First-principles data

## low-density amorphous structure of InGaZnO4 at 5.24 grams per cubic centimetre, In atom (bonded to 6 O; 2.55 Å from the defect) at an O vacancy holding two H (charge +2; as one H on metal and a hydroxyl; the missing O was bonded to 1 In, 1 Ga and 1 Zn; nearest metals Ga at 1.6 Å, Zn at 2.0 Å, Zn at 3.0 Å, In at 3.0 Å and In at 3.6 Å)
HSE06 on r2SCAN geometries results
remark: such values missed their lab check, which had only other elements; a learned potential made the glass
¹¹⁵In quadrupole coupling C_Q (eQV_zz/h): -252 MHz